{"compound": "Mn2As", "space_group": "P4/nmm", "method": "r²SCAN", "remark": "the magnetic order is undecided", "net moment [μB per atom]": 0.00}
{"compound": "La₂Ti₃O₈I₂", "space_group": "Pbcn, #60", "method": "r²SCAN+rVV10", "net moment [μB per atom]": 0.00}